- vacancy-ordered double perovskite Rb2ZrCl6 in Fm-3m, (110) surface, ending in half a plane of Cl over Rb2ZrCl2, from the bulk band edges: r2SCAN+rVV10 IP 7.65 eV
- Bi(HSeO3)(SeO3) in Cmc21, #36, (010) facet, terminated by O over H, from the bulk band edges: r2SCAN+rVV10 IP 7.05 eV
- (110) CdZn3S4 surface in P-43m, #215, terminated by CdZnS2 over S, from the bulk band edges: DFT-r2SCAN IP 6.21 eV
- (001) Sr3Al4O9 surface in P-1, #2, terminated by Al over 3 O, from the bulk band edges: DFT-HSE06 IP 6.76 eV
- Zn2TiO4 in Imma, (110) surface, ending in half a plane of Zn over ZnTiO4, from the bulk band edges: DFT-r2SCAN IP 5.96 eV
- (011) AgAlTeSe surface in I212121, #24, terminated by Se over Al, from the bulk band edges: r2SCAN+rVV10 IP 5.82 eV
- bismuth orthotantalate (BiTaO4) in Pnna, #52, (101) facet, terminated by Bi over O, from the bulk band edges: DFT-HSE06 IP 6.47 eV
- (110) tetragonal calcium dichloride surface, terminated by Cl over Ca2Cl2, from the bulk band edges: DFT-HSE06 IP 8.86 eV
- (001) MgHg3Se4 surface in I-42m, #121, terminated by a half-occupied layer of Hg over 2 Se, from the bulk band edges: r2SCAN+rVV10 IP 5.63 eV
- (111) SrW2O6 surface in C2/m, #12, terminated by 2 O over W, from the bulk band edges: r2SCAN+U IP 5.16 eV
- (011) BaAs2 surface in Pc, #7, terminated by As over Ba, from the bulk band edges: DFT-HSE06 IP 3.96 eV
- (100) SnSiF6 surface in Fm-3m, #225, terminated by F over SnSiF4, from the bulk band edges: DFT-r2SCAN IP 8.42 eV
- (110) Ag3InAl2Se6 surface in I-4, #82, terminated by Se over Ag3Al3Se4, from the bulk band edges: DFT-HSE06 IP 6.29 eV
- (010) BaSrLaBiO6 surface in P-1, #2, terminated by O over O and Sr, from the bulk band edges: DFT-r2SCAN IP 5.99 eV
- CdIn4As4Se in R3m, (11-20) surface, ending in CdIn4As4Se over CdIn4As4Se, from the bulk band edges: DFT-HSE06 IP 5.24 eV
- (001) MgZr2O5 surface in Cmcm, #63, terminated by O over ZrO, from the bulk band edges: DFT-HSE06 IP 7.41 eV